{"formula": "Mg₂HgO₃", "sg": "R3̄m", "xc": "LDA", "directionally averaged hole effective mass (harmonic mean) [m0]": 1.095}
{"formula": "GaTaO4", "sg": "F-43m", "xc": "optB86b-vdW", "remark": "doubtful", "directionally averaged hole effective mass (harmonic mean) [m0]": 3.481}
{"formula": "Zn₅Se₂S₂Te", "sg": "Imm2", "xc": "r²SCAN", "directionally averaged hole effective mass (harmonic mean) [m0]": 0.365, "Voigt–Reuss–Hill shear modulus [GPa]": 30.99, "E_Hill [GPa]": 80.37, "highest phonon frequency at q = 0 for the cell used in the calculation [1/cm]": 319.2, "energy of mixing ΔE_mix (reference states: Zn₅Se₄Te and Zn₅S₄Te, both in space group Imm2) [meV/atom]": 4.201, "VRH Poisson's ratio": 0.297}
{"formula": "Ag2ZnGeS4", "sg": "I-42m", "xc": "PBEsol", "directionally averaged hole effective mass (harmonic mean) [m0]": 0.242, "Voigt–Reuss–Hill shear modulus [GPa]": 21.83, "E_Hill [GPa]": 59.34, "elastic tensor component C11 [GPa]": 82.77, "elastic tensor component C12 [GPa]": 59.16}
{"formula": "Cd₂ScIn₃O₈", "sg": "R3̄m", "xc": "v2-sregTM", "directionally averaged hole effective mass (harmonic mean) [m0]": 1.376}
{"formula": "NaAg₂AlCl₆", "sg": "R3", "xc": "r²SCAN", "directionally averaged hole effective mass (harmonic mean) [m0]": 2.869}
{"formula": "PdTl₂Cl₆", "sg": "Fm3̄m", "xc": "r2SCAN+SOC", "directionally averaged hole effective mass (harmonic mean) [m0]": 2.182}
{"formula": "KLi₂AsBr₆", "sg": "R3̄", "xc": "LDA", "directionally averaged hole effective mass (harmonic mean) [m0]": 2.511}
{"formula": "CsRbLi₂Te₂", "sg": "P4mm", "xc": "OFR2", "directionally averaged hole effective mass (harmonic mean) [m0]": 0.774}
{"formula": "InGaAlN₃", "sg": "Cm", "xc": "LDA", "remark": "doubtful", "directionally averaged hole effective mass (harmonic mean) [m0]": 0.450}
{"formula": "LiHfPdAl", "sg": "F4̄3m", "xc": "WC", "directionally averaged hole effective mass (harmonic mean) [m0]": 0.677}
{"formula": "SnGeSiO₆", "sg": "P312", "xc": "r2SCAN+D3(BJ)-ATM", "remark": "doubtful", "directionally averaged hole effective mass (harmonic mean) [m0]": 2.985}
{"formula": "NbIrPb", "sg": "F4̄3m", "xc": "WC", "remark": "doubtful", "directionally averaged hole effective mass (harmonic mean) [m0]": 0.709}
{"formula": "Na₂Li₄PSb", "sg": "Pmm2", "xc": "PBEsol", "directionally averaged hole effective mass (harmonic mean) [m0]": 0.363, "Voigt–Reuss–Hill shear modulus [GPa]": 14.36, "E_Hill [GPa]": 35.38, "VRH Poisson's ratio": 0.232, "polycrystalline longitudinal sound velocity [km s⁻¹]": 4.190}
{"formula": "Cs₃SO₄H", "sg": "P4̄3m", "xc": "MS2", "directionally averaged hole effective mass (harmonic mean) [m0]": 0.615}
{"formula": "Ba₃Sc₂Cu₂O₅Te₂", "sg": "I4/mmm", "xc": "BEEF-vdW", "directionally averaged hole effective mass (harmonic mean) [m0]": 0.650}
{"formula": "NaKTe", "sg": "F4̄3m", "xc": "r²SCAN", "remark": "doubtful", "directionally averaged hole effective mass (harmonic mean) [m0]": 3.224}
{"formula": "BaTiP2O8", "sg": "P-3m1", "xc": "r²SCAN", "remark": "doubtful", "directionally averaged hole effective mass (harmonic mean) [m0]": 2.218}
{"formula": "I₄BrCl", "sg": "P1", "xc": "rVV10", "remark": "doubtful", "directionally averaged hole effective mass (harmonic mean) [m0]": 2.286}
{"formula": "MgSc₂SiO₆", "sg": "R3̄", "xc": "r2SCAN+D3(BJ)", "remark": "doubtful", "directionally averaged hole effective mass (harmonic mean) [m0]": 1.112}
{"formula": "HfSiGe₂O₈", "sg": "Cmmm", "xc": "LDA", "directionally averaged hole effective mass (harmonic mean) [m0]": 1.675}
{"formula": "KGaPH", "sg": "P3m1", "xc": "PBEsol", "remark": "doubtful", "directionally averaged hole effective mass (harmonic mean) [m0]": 0.299}
{"formula": "Ca₂Zn₄S₅Se", "sg": "P3m1", "xc": "r²SCAN", "directionally averaged hole effective mass (harmonic mean) [m0]": 0.502}
{"formula": "Ca2ScTaO6", "sg": "P4/mmm", "xc": "PBEsol", "remark": "doubtful", "directionally averaged hole effective mass (harmonic mean) [m0]": 0.748}
{"formula": "Ga₃In₂P₄Sb", "sg": "Cm", "xc": "LDA", "directionally averaged hole effective mass (harmonic mean) [m0]": 0.095}
{"formula": "PtNiO₄", "sg": "C2/m", "xc": "SCAN+rVV10", "directionally averaged hole effective mass (harmonic mean) [m0]": 1.177}
{"formula": "BaCa₅Sr₂Ta₄O₁₈", "sg": "P6̄", "xc": "r²SCAN", "remark": "doubtful", "directionally averaged hole effective mass (harmonic mean) [m0]": 3.614}
{"formula": "Al8P4As3Sb", "sg": "P3m1", "xc": "r2SCAN+rVV10", "directionally averaged hole effective mass (harmonic mean) [m0]": 0.291}
{"formula": "Cd₄SO₃", "sg": "P4̄3m", "xc": "HSE06", "directionally averaged hole effective mass (harmonic mean) [m0]": 0.364}
{"formula": "Ca₂SnS₃", "sg": "P3̄m1", "xc": "LDA", "directionally averaged hole effective mass (harmonic mean) [m0]": 0.382}
{"formula": "Sr₂CuAg₃Te₄", "sg": "C222", "xc": "PBEsol", "directionally averaged hole effective mass (harmonic mean) [m0]": 0.410, "highest phonon frequency at q = 0 for the cell used in the calculation [1/cm]": 143.8, "energy of mixing ΔE_mix (reference states: SrAg₂Te₂ and SrCu₂Te₂, both in space group I4/mmm) [meV/atom]": 15.90}
{"formula": "InGa₂AlSbAs₃", "sg": "Amm2", "xc": "HSE06", "directionally averaged hole effective mass (harmonic mean) [m0]": 0.114, "energy of mixing ΔE_mix (reference states: InGa₂AlSb₄ and InGa₂AlAs₄, both in space group Amm2) [meV/atom]": 46.40}